Calculated properties

1. tetragonal ordered Hf<sub>0.5</sub>Zr<sub>0.5</sub>S<sub>2</sub> in #115: HSE06@PBE calculated smallest direct gap 1.856 eV
2. SnS<sub>2</sub> (tin disulfide), two-dimensional (2D) nanosheet: PBE calculated VBM–CBM gap 1.57 eV
3. orthorhombic ZrPtSi<sub>2</sub> in #31, +3% isotropic strain within the (001) plane: PBEsol unit-cell parameter a 4.186 Å, unit-cell edge length b 5.923 Å, length of lattice vector c 5.165 Å, ρ<sub>calc</sub> 8.881 g/cm³, average distance from each atom to its closest neighbor 2.607 Å, shortest center-to-vertex distance in the Zr coordination polyhedron 2.710 Å
4. C14 ZrMn<sub>2</sub>, under uniaxial strain of +1.5% in the [11-20] direction: PET-OMat-S (machine-learned potential) V/N 14.4 Å3/atom